formula; space group; case; theory; remark; result
clean GaN(10-10) surface; -; "reaction NH3(g) → NH2* + H* (dissociative adsorption; NH2 goes to the B atom and H to the N atom) at two bonded surface atoms (bare B and bare N), 1.32 nm² cell"; HSE06-D3(BJ)//r2SCAN+rVV10; "not checked against measurements; the adsorbed state is at another site"; adsorption energy before reaction (negative if bound) -1.73 eV
V_O–N complex near the a-Al2O3/a-InGaZnO4 interface; -; 1.6 Å into the amorphous InGaZnO4 from interface 2; HISS; "one site in one model; a metastable level in HSE06; the glass itself may hold the carrier; includes a wider rearrangement of the stack; an unsure charge correction; the same calculation in HSE06 missed its lab check"; transition level above valence band of amorphous InGaZnO4 (+4/+3) 3.32 eV
Si(100)-(2×1), with one H on each dimer atom; -; band of the symmetric C-H stretch of CH3 bonded to N (one mode per cell) at the reacting site after the step Si-H* + Hf(NEtMe)4 → Si-NEtMe* + HfH(NEtMe)3, 1.2 nm² cell; r2SCAN+rVV10; "not checked against measurements; the product may have lower forms"; infrared intensity (per cell, field normal to the surface) 19 km/mol
amorphous In-Zn oxide (In:Zn = 1:5); -; "O atom (bonded to 1 In and 3 Zn; 3.84 Å from the defect) at an O vacancy (charge +2; the missing O was bonded to 2 In and 2 Zn; nearest metals Zn at 2.0 Å, In at 2.4 Å, Zn at 2.6 Å, In at 2.9 Å and Zn at 3.3 Å)"; LAK on r2SCAN geometries; "such values missed their lab check; a learned potential made the glass"; quadrupole coupling C_Q of ¹⁷O 2.43 MHz
NiSi2 (nickel silicide); Fm-3m, #225; Sb dopant on a Si site, rich limits set by the pure elements or spontaneous vacancies, ignoring other compounds; RPBE on r2SCAN geometries; not checked against measurements; "solution energy (Ni-rich, Sb from bulk Sb) 1.27 eV; solution energy (Si-rich, Sb from bulk Sb) 1.74 eV"
bcc W Σ13 (431)[-111] symmetric tilt grain boundary containing Si; -; one solute atom per 1.02 nm²; RPBE; only its sign in r2SCAN was checked against measurements; Rice-Wang change in the work of separation per solute atom (negative if embrittling) (solute at its most stable site on either fracture surface) -0.97 eV
rutile SnO2; -; O self-interstitial, net spin 1 μB at charge +1 and 0 μB at charge 0; DFT-r2SCAN; "one charge would lose its carrier to a band; such barriers missed their lab check, and real ones can be far lower"; classical capture barrier from the configuration-coordinate curves (electron capture at charge +1) 0.02 eV
isolated Mg adatom at the B-type step (triangular microfacet) on Au(111); -; -; transition-state theory on RPBE with r2SCAN+rVV10's prefactor; "the same calculation in r2SCAN+rVV10 missed its lab check on barriers; the prefactor is assumed, and may be tenfold off; only a scale, as the barrier is under 3 kT"; "rate per path of descending the step by exchange (25 °C) 1e+12 s⁻¹; rate per path of descending the step by exchange (100 °C) 1.2e+12 s⁻¹; rate per path of descending the step by exchange (250 °C) 1.4e+12 s⁻¹; rate per path of descending the step by exchange (400 °C) 1.5e+12 s⁻¹"
amorphous Ga-Zn-O with Ga:Zn = 5:1; -; "Ga atom (with a share of the trapped electrons; neighbours O at 1.86, 1.89 and 1.90 Å; nearest metal Ga at 2.35 Å; 1.77 Å from the defect) at an O vacancy holding one H (charge -1; as H on metal; the missing O was bonded to 3 Ga; nearest metals Ga at 1.8 Å, Ga at 1.8 Å, Ga at 1.9 Å, Zn at 3.6 Å and Ga at 3.6 Å)"; DFT-r2SCAN; "such values missed their lab check; a learned potential made the glass; metals trap two of the electrons; the sign means little, as η is near 1"; "quadrupole coupling C_Q of ⁷¹Ga -24.9 MHz; field-gradient asymmetry η 0.94"
HfZrO4 (hafnium zirconium oxide); Pc, #7; F dopant on an O site adjacent to a Ti dopant on a Hf site, polar orthorhombic phase, Hf and Zr in alternate (001) planes, charge -1, spin 1, on the O site with 2 Hf and 1 Zr at a mean 2.11 Å, about C1 symmetry, nucleus: Ti with 6 O at 2.16 to 2.40 Å and 1 F at 2.19 Å, part of the defect and with the most spin; r2SCAN on HSE06 geometries; -; net spin on the atom (in its Voronoi cell) 1.556 electrons
transfer of one hydrogen atom from SiH3CH3* to the surface, leaving SiH2CH3*, on Cl-modified CoSi(100) (Co/Si-terminated, 8.5 preadsorbed Cl/nm²); -; 1.17 nm² cell; harmonic transition-state theory on optB88-vdW//rev-vdW-DF2; "the same calculation in rev-vdW-DF2 missed its lab check on clean surfaces' barriers; the surface itself rearranges"; "log10 of the forward rate constant in s⁻¹ (200 °C) -1.9; log10 of the forward rate constant in s⁻¹ (300 °C) 0.2; log10 of the forward rate constant in s⁻¹ (400 °C) 1.7; log10 of the reaction probability per collision from the gas (300 °C, if the layer doesn't block it) -11.5"
otherwise clean InP(111)A-2×2; -; "reaction C(CH3)3* → H* + CH2C(CH3)2(g) (β-hydride elimination; the group's β H atom goes to the In atom that bore the alkyl) at two bonded surface atoms (In-C(CH3)3 and bare P), 1.80 nm² cell"; r2SCAN+rVV10; the saddle covers only part of the step; zero-point correction to the activation barrier (from the start of the path) -0.19 eV
GaN (gallium nitride); -; Ca dopant on a Ga site adjacent to a H interstitial, charge +1, spin 1/2, about C1 symmetry, nucleus: Ga with 4 N at 1.92 to 1.96 Å, 1.96 Å from the atom with the most spin; PBEsol on HSE06 geometries; the isotropic part lacks core polarization; "isotropic ⁶⁹Ga hyperfine coupling a -53.5 MHz; axial ⁶⁹Ga hyperfine coupling b (A∥ = a + 2b) 2.45 MHz"
intermetallic Ni2Al3; P-3m1, #164; O at a vacancy of Ni near Ni on Al's site, replacing one 2d Al atom; DFT-PBEsol; not checked against measurements; formation energy relative to that of interstitial O next to a vacancy of Al, vacancy on the 2d Al site -0.67 eV
hydroxylated α-Al2O3(0001) with 15.3 bridging OH per nm²; -; "reaction O-AlMe(OiPr)* + O → O-Al(OiPr)(CH2)* + OH (hydrogen abstraction by a radical; following O-H* + AlMe2(OiPr) → O-AlMe(OiPr)* + CH4; the grafted Al is bonded to one O and one OH of the surface), 1.37 nm² cell"; r2SCAN+rVV10; -; zero-point correction to the reaction energy (from the separated reactants to the separated products) -0.12 eV
monoclinic HfO2; P21/c, #14; Y dopant on a Hf site adjacent to a Li interstitial, charge 0; DFT-r2SCAN; such values missed their lab check, which had only other elements; "initial-state Hf 4f binding-energy shift from the perfect crystal (one atom 2.0 Å from the defect's centre) 0.02 eV; initial-state Hf 4f binding-energy shift from the perfect crystal (one atom 2.3 Å from the defect's centre) 0.02 eV; initial-state Hf 4f binding-energy shift from the perfect crystal (one atom 4.6 Å from the defect's centre) 0.12 eV"